Calculated properties

Formula  System  Functional  Remark  Result
bare wurtzite ZnO(10-10)  ordered monolayer of the phosphonic acid C11H25O3P (R-PO(OH)2 → RPO3H* + H*, R = undecyl, H* on a surface anion), 3.98 molecules per nm², 2 per cell  r2SCAN+rVV10 on rev-vdW-DF2 geometries  not checked against measurements; a proton has passed between the heads, so the equation gives their average form  grafting energy per molecule from the vapour onto the ungrafted surface (favourable when negative) -3.98 eV
gaseous Fe(dmbd)(CO)2  name: dicarbonyl(2,3-dimethylbutadiene)iron  G0W0@ωB97X-D3(BJ)//ωB97X-D3(BJ)  not checked against measurements; a ground state's spin is unsure  IE of occupied level 13, numbered from the top with degenerate levels merged 12.6 eV; IE of occupied level 14, numbered from the top with degenerate levels merged 13.5 eV; IE of occupied level 15, numbered from the top with degenerate levels merged 13.6 eV; IE of occupied level 16, numbered from the top with degenerate levels merged 13.9 eV; IE of occupied level 17, numbered from the top with degenerate levels merged 14.0 eV; IE of occupied level 18, numbered from the top with degenerate levels merged 14.4 eV